Au₄Ba₂In₃Sb (P4̄m2, tetragonal)
functional: r²SCAN
states at the Fermi level: 0.63 per eV per atom

La2Rh4As3P (P-4m2)
functional: r²SCAN
remark: metallic, and in good metals electrons carry most of the heat
bulk over shear modulus: 2.46
longitudinal sound speed: 4.96 km/s
transverse sound speed: 2.55 km/s
mean sound speed: 2.85 km/s
Debye temperature: 323 K
minimum lattice thermal conductivity: 0.81 W/(m K)